RPBE ΔSCF on r2SCAN+rVV10 geometries run on bare (110)-oriented molybdenum surface, C atom (in C2H5N; bonded to 3 H and N) of the adsorbed product of the step NMe2* → MeN=CH2* + H* (earlier: NMe2 is adsorbed alone), adsorption density 0.89 nm⁻² (remark: its lab check passed, but had no case like this; the product may have lower forms) finished: core-level C 1s binding energy (from the Fermi level, calibrated to one measured line) = 285.43 eV
r2SCAN ΔSCF on r2SCAN+rVV10 geometries run on α-cristobalite SiO2(101) with 4.9 single silanols per nm², C atom (bonded to 3 C and Mg; one of 2 alike) of intact adsorbed Mg(EtCp)2, coverage 0.61 per nm² (remark: its lab check passed, but had no case like this) finished: core-level C 1s binding energy (from the vacuum level of the adsorbate-free surface, calibrated to one measured line) = 288.84 eV
PBEsol ΔSCF on r2SCAN+rVV10 geometries run on clean NiAl(110), C atom (bonded to 2 H and 2 C; one of 2 alike) of intact adsorbed BuSH, adsorption density 1.08 nm⁻² (remark: its lab check passed, but had no case like this; the hole is probably overscreened in this small cell) finished: core-level C 1s binding energy (from the Fermi level, calibrated to one measured line) = 285.13 eV
r2SCAN ΔSCF on r2SCAN+rVV10 geometries run on Ru(0001), with a full layer of H in fcc hollows, C atom (in CHOS; bonded to H, O and S) of reacted COS (turned into CHOS (with H from the slab, on Ru)), coverage 0.99 per nm² (remark: its lab check passed, but had no case like this; other products may be lower) finished: core-level C 1s binding energy (from the Fermi level, calibrated to one measured line) = 286.13 eV
HSE06 ΔSCF on r2SCAN+rVV10 geometries run on amorphous Al2O3 surface with F at an areal density of 7.2 atoms/nm², C atom (bonded to 3 H and C; one of 4 alike) of intact adsorbed SiH3(NiPr2), adsorption density 0.90 nm⁻² (remark: its lab check passed, but had no case like this; one small patch, and a learned potential made the glass; the surface is metastable, as it has a lower form; a bond of the surface opens) finished: core-level C 1s binding energy (from the vacuum level of the adsorbate-free surface, calibrated to one measured line) = 291.23 eV
r2SCAN ΔSCF on r2SCAN+rVV10 geometries run on clean TiN(100), C atom (in C5H5; bonded to H and 2 C, and to Ti of the surface; one of 2 alike) of the adsorbed product of the step RuCp2 → Ru(C5H5)* + C5H5*, adsorption density 0.86 nm⁻² (remark: its lab check passed, but had no case like this; the product may have lower forms) finished: core-level C 1s binding energy (from the Fermi level, calibrated to one measured line) = 284.42 eV
HSE06 ΔSCF on r2SCAN+rVV10 geometries run on bare monoclinic-phase HfO2 (001) substrate, C atom (in C5H7O2; bonded to H and 2 C) of reacted acetylacetone (enol) (split into C5H7O2 (on Hf) and H (on O)), adsorption density 0.95 nm⁻² (remark: its lab check passed, but had no case like this; the surface is metastable, as it has a lower form; other products may be lower) finished: core-level C 1s binding energy (from the vacuum level of the adsorbate-free surface, calibrated to one measured line) = 290.58 eV
HSE06 ΔSCF on r2SCAN+rVV10 geometries run on (2×1)-reconstructed Si(100) surface with one Si–OH and one Si–H per dimer, all Si–OH on the same side of the row, C atom (in C2H4; bonded to 2 H and C, and to Si of the surface; one of 2 alike) of reacted C2H4 (inserted into a surface Si-Si bond), adsorption density 0.85 nm⁻² (remark: other products may be lower) finished: core-level C 1s binding energy (from the vacuum level of the adsorbate-free surface, calibrated to one measured line) = 288.63 eV
r2SCAN ΔSCF on r2SCAN+rVV10 geometries run on bare RuAl(110), C atom (in C8H12Pt; bonded to 3 H and Pt) of reacted Pt(MeCp)Me3 (split into C8H12Pt (on Al and Ru), CH3 (on Al and Ru) and H (on Ru)), coverage 1.00 per nm² (remark: its lab check passed, but had no case like this; other products may be lower) finished: core-level C 1s binding energy (from the Fermi level, calibrated to one measured line) = 283.30 eV
r2SCAN ΔSCF on r2SCAN+rVV10 geometries run on β-Si3N4(0001) surface with 6.0 NH2 and 6.0 NH groups per nm², C atom (in C2H7GaN; bonded to 2 H, C and Ga) of the adsorbed product of the step N-GaEt2* + NH3 → N-GaEt(NH2)* + C2H6 (earlier: GaEt3 binds at N-H and loses Et as C2H6), adsorption density 0.67 nm⁻² (remark: its lab check passed, but had no case like this; the product may have lower forms) finished: core-level C 1s binding energy (from the vacuum level of the adsorbate-free surface, calibrated to one measured line) = 287.95 eV
r2SCAN ΔSCF on r2SCAN+rVV10 geometries run on gaseous octamethylcyclotetrasiloxane (OMCTS), C atom (bonded to 3 H and Si; one of 8 alike), free molecule finished: core-level C 1s binding energy (from the vacuum level, calibrated to one measured line) = 289.77 eV, core-level C 1s binding-energy shift (relative to C bonded to 4 H in gaseous CH4) = -1.07 eV, initial-state part of the C 1s shift (relative to C bonded to 4 H in gaseous CH4) = -0.19 eV, final-state (screening) part of the C 1s shift (relative to C bonded to 4 H in gaseous CH4) = -0.88 eV
HSE06 ΔSCF on r2SCAN+rVV10 geometries run on amorphous InGaZnO4 with 6.9 OH per nm², C atom (bonded to 3 H and N; one of 6 alike) of intact adsorbed HfCp(NMe2)3, coverage 0.86 per nm² (remark: its lab check passed, but had no case like this; one small patch, and a learned potential made the glass; the surface is metastable, as it has a lower form) finished: core-level C 1s binding energy (from the vacuum level of the adsorbate-free surface, calibrated to one measured line) = 290.43 eV
PBEsol ΔSCF on r2SCAN+rVV10 geometries run on gaseous diethyltellurium (TeEt2), C atom (bonded to 2 H, C and Te; one of 2 alike), isolated molecule (remark: its lab check passed, but lacked some of these elements) finished: core-level C 1s binding energy (from the vacuum level, calibrated to one measured line) = 290.59 eV, core-level C 1s binding-energy shift (relative to C bonded to 4 H in gaseous CH4) = -0.25 eV
RPBE ΔSCF on r2SCAN+rVV10 geometries run on Ir(111) with a quarter monolayer of O adsorbed at fcc hollows in a (2×2) pattern, C atom (in C9H15Pt; bonded to 3 C and Pt) of the adsorbed product of the step Pt(MeCp)Me3 → C9H15Pt* + H* (Pt(MeCp)Me3 dissociates at a C-H bond of the ring's methyl), adsorption density 0.98 nm⁻² (remark: its lab check passed, but had no case like this; the product may have lower forms) finished: core-level C 1s binding energy (from the Fermi level, calibrated to one measured line) = 284.54 eV
PBEsol ΔSCF on r2SCAN+rVV10 geometries run on bare (110)-oriented tungsten surface, C atom (bonded to O and 2 C, and to 2 W of the surface) of intact adsorbed acetylacetone (enol), adsorption density 0.88 nm⁻² (remark: its lab check passed, but had no case like this) finished: core-level C 1s binding energy (from the Fermi level, calibrated to one measured line) = 286.41 eV